Crystal  Symmetry  Method  Remark  Result
Ba20PtRu11O48  Pm, No. 6  r2SCAN  -  electron density of states mass 6.1 m_e; effective density of conduction states at 300 K 3.8e+20 per cm³; distance to the next conduction band of its spin 0.00 eV; hole density of states mass 13 m_e; effective density of valence states at 300 K 1.2e+21 per cm³; distance to the next valence band of its spin 0.01 eV
Na3Ce3InS8  R-3m  r2SCAN+rVV10  -  states at the Fermi level 0.99 per eV per atom
Ag2Ta2O7  Fd-3m  r2SCAN  -  sizes of spin moments (with spin-orbit coupling, Ag) 0.41 μB; net spin moment (with spin-orbit coupling) 1.97 μB per formula unit
Ca4RhPd  C2/c, No. 15  r2SCAN  -  absorption of a small sphere in water (400 to 700 nm) 32 μm²/μm³; absorption of a small sphere in water (700 to 1350 nm) 7.2 μm²/μm³
HfNiPdAl  P63mc  r2SCAN  -  absorption of a small sphere in water (400 to 700 nm) 14 μm²/μm³; absorption of a small sphere in water (700 to 1350 nm) 8.0 μm²/μm³
BaGa2Al2  I4/mmm, No. 139  r2SCAN  metallic, and in good metals electrons carry most of the heat  electronic thermal conductivity by Wiedemann Franz at 300 K (PBEsol) 27 W/(m K); bulk over shear modulus 1.68; longitudinal sound speed 4.48 km/s; transverse sound speed 2.58 km/s; mean sound speed 2.86 km/s; Debye temperature 299 K; minimum lattice thermal conductivity 0.66 W/(m K)
Sr3Al3TaSi2O14  P321  r2SCAN  -  field gradient Vzz (Si) -2.38 ×10²¹ V/m²; field gradient's asymmetry (Si) 0.00
Y8SiP3Se4  R-3m  r2SCAN  -  width of hyperbolic range 0.00 eV; mean interband ε2 from 800 to 2500 nm 1.5
Ba3Cu2PuO9  C2/m  r2SCAN  -  distance to the next valence band of its spin 0.18 eV
Ni9Ge2S2  I-4m2, No. 119  r2SCAN  -  permittivity at 633 nm (ε1) -13; permittivity at 633 nm (ε2) 23
SnNbMoO6  P42nm, No. 102  r2SCAN+U  -  hole mass (in the ab plane) 2.3 m_e
Sc6Cu5Si  Cmmm, No. 65  r2SCAN  -  interband ε2 (0.5 eV) 81; interband ε2 (0.75 eV) 31; interband ε2 (1 eV) 16; interband ε2 (1.25 eV) 14; interband ε2 (1.5 eV) 13; interband ε2 (2 eV) 11